{"formula": "CaScHf2N4", "sg": "Imma", "xc": "DFT-r2SCAN", "average volume per atom [A^3/atom]": 12.1}
{"formula": "SrMgSn", "sg": "Pnma", "case": "(001) surface, 4.4 Å film", "xc": "DFT-HSE06", "calculated band gap [eV]": 0.96}
{"formula": "Ta2RuCoSi2", "sg": "R-3m, No. 166", "case": "(11-20) face, 5.9 Å thick layer", "xc": "HISS+SOC", "calculated band gap [eV]": 0.00}
{"formula": "tetragonal double perovskite strontium zinc tungstate", "case": "(100) face, 11.1 Å thick layer", "xc": "DFT-HSE06", "calculated minimum direct band gap [eV]": 4.048}